First-principles data

[r²SCAN ΔSCF on r²SCAN+rVV10 geometries] Ru(0001) with a quarter monolayer of atomic oxygen adsorbed at hcp hollows in a (2×2) arrangement, surface Ru atom (bonded to 9 Ru, and to N of the adsorbate; 1.1 Å below the adsorbate-free surface's top heavy atom) beside the adsorbed product of the step Ti(NMe2)4 → Ti(NMe2)3* + NMe2*, at a coverage of 0.99/nm² (remark: its lab check passed, but had no case like this; the product may have lower forms): Ru 3d5/2 BE (vs. E_F, one-point calibration to experiment) = 280.01 eV, binding energy offset of the ruthenium 3d5/2 photoemission peak from the substrate's own peak = 0.01 eV, Ru 3d5/2 initial-state shift vs. the substrate line = 0.01 eV, screening component of the substrate-referenced ruthenium 3d5/2 binding-energy shift = 0.00 eV